Simulation summary

According to r²SCAN, La$_{2}$IrPdCu (space group P4/nmm, #129) has a states at the Fermi level per eV per atom of its element (La 5d) of 0.39, a states at the Fermi level per eV per atom of its element (La 4f) of 0.043, a states at the Fermi level per eV per atom of its element (Ir 5d) of 0.10, a states at the Fermi level per eV per atom of its element (Pd 4d) of 0.11 and a states at the Fermi level per eV per atom of its element (Cu 3d) of 0.075.
According to r²SCAN, Sc5Ag (space group Cm) has a states at the Fermi level per eV per atom of its element (Sc 3d) of 0.65 and a states at the Fermi level per eV per atom of its element (Ag 4d) of 0.053.
At the r²SCAN level, Mg$_{8}$IrAg$_{2}$ (space group Immm, #71) shows a states at the Fermi level per eV per atom of its element (Ir 5d) of 0.41 and a states at the Fermi level per eV per atom of its element (Ag 4d) of 0.022.
At the r²SCAN level, YMg$_{2}$AgAu$_{4}$ (space group R$\bar{3}$m, #166) shows a states at the Fermi level per eV per atom of its element (Y 4d) of 0.82, a states at the Fermi level per eV per atom of its element (Ag 4d) of 0.043 and a states at the Fermi level per eV per atom of its element (Au 5d) of 0.059.